Simulation summary

Ir thermal ALD on Ir(100) with Ir(acac)(CO)₂ as the precursor and Si₂H₆ as the co-reactant, doses: 10 Pa for 2 s then 100 Pa for 10 s, with 5 s purges, acac: acetylacetonate
functional: a mean-field microkinetic model on rev-vdW-DF2 (worse than guessing on published processes)
remark: this model missed its lab check; the model has no sink for the precursor's carbon, so any that stays limits growth; no growth of Ir, with solid SiC favoured; that may be false, as this functional puts deposition too far uphill
net Ir loading per cycle at T = 200 °C: 0.00 atoms/nm²
net Ir loading per cycle at T = 300 °C: 0.00 atoms/nm²
net Ir loading per cycle at T = 400 °C: 0.00 atoms/nm²